Computed values

With G0W0's levels and their symmetry (from r2SCAN, with HSE06's spin-orbit coupling), we obtain for ZrCoBi in F-43m (start: r²SCAN) an energy margin of the topological classification (G0W0) of 1.47 eV and a signed inversion gap at the G0W0 level (negative when bands are inverted) of 1.47 eV.

Calculations on AgIn3Sb2Te2 in P-4m2 (start: HSE06) with G₀W₀@HSE06 with spin-orbit coupling yield an energy margin of the topological classification (G0W0) of 0.36 eV and a signed inversion gap at the G0W0 level (negative when bands are inverted) of 0.36 eV.

Calculations on CaSn4Te5 in R-3m (start: HSE06) with G₀W₀@HSE06 with spin-orbit coupling yield an energy margin of the topological classification (G0W0) of 0.52 eV and a signed inversion gap at the G0W0 level (negative when bands are inverted) of 0.52 eV.

With G₀W₀@HSE06 with spin-orbit coupling, we obtain for YAsSe in P4/nmm an energy margin of the topological classification (G0W0) of 1.67 eV.

Calculations on tellurantimony (Sb2Te3) (start: HSE06) with G₀W₀@HSE06 with spin-orbit coupling yield an energy margin of the topological classification (G0W0) of 0.15 eV and a signed inversion gap at the G0W0 level (negative when bands are inverted) of -0.15 eV.

With G₀W₀@HSE06 with spin-orbit coupling, we obtain for LiRh2Bi in Fm-3m an energy margin of the topological classification (G0W0) of 1.43 eV.

Calculations on Ru2BeGe in P4/mmm (start: HSE06) with G₀W₀@HSE06 with spin-orbit coupling yield an energy margin of the topological classification (G0W0) of 0.06 eV.

With G₀W₀@HSE06 with spin-orbit coupling, we obtain for ZrGe2 in Cmcm an energy margin of the topological classification (G0W0) of 1.30 eV.